DFT results

HSE06 run on trigonal Zr₃Sr₂BaO₉ in P3̄m1, cell parameters taken from BaSr₂Ti₃O₉ finished: theoretical band-gap energy = 5.12 eV
LAK run on tetragonal ScInN₂ in P4̄m2 finished: me* = 0.29 m0
PBEsol run on monoclinic Al₂ZnNiBe₂ in Pm, under 12 GPa pressure finished: average DOS within approximately ±0.4 eV of the Fermi level = 0.293 states/eV per atom
HSE06 run on orthorhombic Sn₂ScKO₆ in Amm2 finished: theoretical band-gap energy = 3.01 eV